First-principles data

compound & space group & case & theory & remark & result \\
\hline
amorphous InGaZnO4 of low density (5.24 g/cm³) & - & O atom (neighbours Zn at 1.90 Å (which has 4 O), In at 2.02 Å (4 O), In at 2.18 Å (6 O); 2.43 Å from the defect) at interstitial H (charge 0; as H on metal; nearest metals Zn at 1.8 Å, In at 2.4 Å, Zn at 2.6 Å, In at 2.7 Å and Zn at 2.8 Å) & LAK on r²SCAN geometries & a learned potential made the glass; the structure isn't a minimum in HSE06; this form is never the stable one in HSE06 & contact hyperfine parameter for O-17 -30.8 MHz; oxygen-17 principal hyperfine parameter A of smallest magnitude -1.9 MHz; ¹⁷O hyperfine coupling Ayy (intermediate-magnitude principal value) -2.2 MHz; largest-magnitude principal value of the ¹⁷O hyperfine tensor -88.1 MHz \\
Ru (0001), bare & - & reaction [C2H3O2]* + Ru(chd)(CO)3 → [C2H3O2]Ru(chd)(CO)2* + CO (Ru(chd)(CO)3 = tricarbonyl(1,3-cyclohexadiene)ruthenium) at a full inhibitor layer of acetic acid (bound by AcOH → C2H3O2* + ½ H2; 7.6 per nm²), less one molecule per cell,, 1.57 nm² supercell & r²SCAN+rVV10 & not checked against measurements; from a constrained structure, not a true saddle & TS energy relative to separated reactants 1.83 eV; activation barrier relative to the adsorbed state 2.36 eV \\
zinc-blende boron arsenide & - & La atom occupying a B lattice site (LaB), charge q = 0, with off-site relaxation of La, n_def = 1×10²⁰ cm⁻³ & r²SCAN + T-matrix and Boltzmann transport & this method missed its lab check; rough, as an atom is too loosely held to be harmonic; its structure depends on the supercell's size & LTC at 300 K with the defect modelled solely by its mass difference ΔM 133 W m-1 K-1; κ_lat at 300 K with the defect modeled as a pure force-constant perturbation 89.9 W m-1 K-1 \\
gaseous Sn(acac) & - & name: (acetylacetonato)tin & ωB97X-D3(BJ) & - & vibrational zero-point energy 3.067 eV \\
monoclinic hafnia & P21/c & C atom occupying an O lattice site (CO), O site with 3 Hf ligands, mean bond length 2.08 Å, net spin moment 1 μB when the charge is +3 and 0 μB when it is +2 & r2SCAN & it has rearranged away from the named sites; one charge is never the lowest (negative U); the spin is unsure; such barriers missed their lab check, and real ones can be far lower & classical electron capture barrier at charge +3 from the configuration coordinate diagram 0.54 eV; Marcus electron-capture barrier, q = +3 0.36 eV \\
gas-phase dissociation Si(OH)2(OEt)2⁺ → Si(OH)2(OEt) + OEt⁺ (rearranged) & - & - & ωB97M-V//ωB97X-D3(BJ) & not checked against measurements & reaction energy for dissociation at 0 K 2.09 eV \\
gaseous Hf(NMe2)2(OEt) & - & name: bis(dimethylamido)(ethoxo)hafnium & B2GP-PLYP-D3(BJ)//ωB97X-D3(BJ) & not checked against measurements & vertical IP 5.59 eV; first adiabatic ionization energy 5.34 eV; electron affinity (vertical) 0.19 eV; EA_ad 0.24 eV; anion vertical electron detachment energy (VEDE) 0.40 eV \\
amorphous Al2O3 with 7.2 OH per nm² & - & reaction [C6H5N]H* + Mo(NMe2)4 → [C6H5N]Mo(NMe2)3* + HNMe2 (Mo(NMe2)4 = tetrakis(dimethylamido)molybdenum) at a full inhibitor layer of aniline (bound by aniline + OH* → C6H6N* + H2O; 4.5 per nm²), less one molecule per cell,, 1.11 nm² cell & HSE06-D3(BJ)//r²SCAN+rVV10 & not checked against measurements; one patch of a glass that a learned potential made; the separated products may be too high; the slab has a lower form & ΔE, separated reactants → separated products 1.15 eV \\
CH3CH adsorbed on the Ni (111) facet & - & - & rev-vdW-DF2 & this method missed its lab check & formation energy (reference species: CH4(g), H2(g)) 1.34 eV \\
In and Y co-doped wurtzite AlN (8.33% and 8.33% of cation sites, respectively) & - & zero stress, one Al40In4Y4N48 special quasirandom structure (SQS) & r2SCAN & not checked against measurements & lattice parameter a 3.202 Å; lattice constant c 5.100 Å \\
Bi-doped antipolar orthorhombic Pbca HfO2 with 6.25% Bi on the cation sites and 1.56% charge-compensating O vacancies on the O sites & - & zero stress, one Hf30Bi2O63 special quasirandom structure (SQS) & r²SCAN+rVV10 & not checked against measurements & smallest of the three pseudocubic lattice parameters 5.006 Å; middle pseudocubic lattice parameter 5.083 Å; longest cell edge in the pseudocubic setting 5.248 Å \\
yttrium-doped Hf0.5Zr0.5O2, monoclinic P21/c polymorph, 6.25% cation-site substitution, 1.56% of O sites vacant as compensation & - & in-plane lattice fixed to the polar phase's (001) plane at -1% biaxial strain, most stable orientation of this phase, one Hf15Zr15Y2O63 special quasirandom structure & r²SCAN+rVV10 & - & calculated density 7.883 g/cm3; effective frequency of the polar phonons 356 cm⁻¹ \\
a Si dangling bond (backed by two O and one Si) near the interface of SiO2 on Si0.75Ge0.25(110) strained to Si & - & 1.4 Å into the amorphous SiO2 from interface 1, total charge 0, reaction: Si-H → bare Si + H in a nearby bond & r²SCAN + transition-state theory with a kT/h prefactor & one path at one site in one model; the bonds that change differ from those named; a lower spin state wasn't relaxed; the same calculation in HSE06 missed its lab check & log10 of the ZPE-corrected forward rate constant in s⁻¹ at 125 °C -23.9; log10 of the ZPE-corrected forward rate constant in s⁻¹ at 400 °C -8.6; decadic logarithm of the ZPVE-corrected rate constant of the reverse reaction in s⁻¹ at 125 °C 8.2; decadic logarithm of the ZPVE-corrected rate constant of the reverse reaction in s⁻¹ at 400 °C 10.3 \\
low quartz (silicon dioxide) & - & C atom occupying a Si lattice site (CSi), μ_tot(q = +1) = 1 μB, μ_tot(q = 0) = 0 μB & DD-r²SCAN & such values missed their lab check & Franck–Condon energy EFC in final charge state +1, from the ground-state geometry of initial charge state 0 2.55 eV; Franck–Condon energy EFC in final charge state 0, from the ground-state geometry of initial charge state +1 3.07 eV \\
gas-phase dissociation Ir(iPr-amd)(CO)2⁺ → Ir(iPr-amd)(CO)⁺ + CO & - & iPr-amd: N,N'-diisopropylacetamidinato & ωB97M-V//ωB97X-D3(BJ) & not checked against measurements & reaction energy for dissociation at 0 K 2.15 eV \\
Ni2B & I4/mcm & (110) top surface, current in that plane and perpendicular to [1-11], single crystal with fully diffuse surfaces & r²SCAN + a Boltzmann size-effect model & not checked against measurements; its bulk resistivity comes from a calculation that missed its lab check & 295 K resistivity of a 5 nm-thick film 13.5 μΩ·cm; 295 K resistivity of a 10 nm-thick film 10.4 μΩ·cm; 295 K resistivity of a 20 nm-thick film 8.67 μΩ·cm \\
pristine TiN(100) & - & reaction PhSH → SH* + C6H5* (PhSH = benzenethiol), 1.16 nm² supercell & r²SCAN+rVV10 & - & qB(reacting S, TS) from Bader charge analysis -0.30 e; qB(reacting C, TS) from Bader charge analysis -0.23 e \\
solution-phase exchange [Sb(OH)4]⁻ + C3H4O4 ⇄ [Sb(C3H2O4)(OH)2(H2O)]⁻ + H2O (solvent: water) & - & ligand, in any protonation state: malonate & PBE0-D3(BJ)/SMD//B3LYP-D4 with no outer waters & not checked against measurements, and ωB97M-V/SMD's mean absolute error on binding constants is 8.1 log units & log Keq at 25 °C 11.1 \\
Ge & Fd-3m & in tension along [221], other stresses relaxed & r2SCAN & - & transverse strain ε_[1-10] under an applied tensile strain of 1% -0.1 %; transverse strain ε_[1-10] under an applied tensile strain of 2.5% -0.1 %; transverse strain ε_[1-10] under an applied tensile strain of 5% -0.2 %; transverse strain ε_[1-10] under an applied tensile strain of 7.5% -0.3 %; transverse strain ε_[1-10] under an applied tensile strain of 10% -0.2 %; transverse strain ε_[1-10] under an applied tensile strain of 12.5% -0.3 % \\
an isolated pair of neutral Sr and Ru atoms & - & lowest electronic state found, relative to the separate atoms & scalar-relativistic PBE0 & not checked against measurements & potential energy of interaction with the atoms 1.4 Å apart 25.70 eV; potential energy of interaction with the atoms 1.5 Å apart 14.87 eV; potential energy of interaction with the atoms 1.6 Å apart 8.144 eV; potential energy of interaction with the atoms 1.8 Å apart 1.858 eV; potential energy of interaction with the atoms 2 Å apart -0.262 eV; potential energy of interaction with the atoms 2.2 Å apart -0.820 eV \\
gaseous WH2Cl3⁺ & - & singlet, cation of: trichlorodihydridotungsten & ωB97X-D3(BJ) & - & vibrational zero-point energy 0.549 eV; harmonic wavenumber of the lowest-frequency vibration 47 cm⁻¹; highest harmonic frequency ω_max 2185 cm⁻¹ \\
oxidation of the Si–Si bond in the silicon cluster model SiF3-Si(SiH3)3 by HO2⁻ in aqueous solution & - & extra explicit H2O: 3, etchant: 1 mol/L, reaction type: multistep oxidation & PBE0-D3(BJ)/SMD//B3LYP-D4 & this method missed its lab check; no saddle was found, so a constrained structure stands in for it & ΔG‡(TS1) vs. separated reactants (Si–O formation, 25 °C) 25.9 kJ/mol \\
clean Si(001)-2×1 at an in-plane strain of +3.0% & - & reaction Si2H6(g) → Si2H5* + H* (dissociative adsorption) at the two atoms of one dimer (bare Si and bare Si), 2.51 nm² surface cell & r²SCAN+rVV10 & this method missed its lab check on barriers & Ea from the adsorbed state 0.13 eV; transition state energy with respect to the isolated reactants -0.49 eV; barrier for the reverse reaction 2.09 eV; overall activation energy, largest rise from any state to a later one 0.13 eV \\
Si(001)-2×1 surface with a single subsurface P atom beneath the reactive site, otherwise clean & - & reaction Cl* + H* → HCl(g) (recombinative desorption) at the two atoms of one dimer (Si-Cl and Si-H), 2.36 nm² surface cell & HSE06-D3(BJ)//r²SCAN+rVV10 & r2SCAN+rVV10 missed its lab check on barriers; its electronic state is in doubt; no saddle was found & activation energy Ea 2.96 eV \\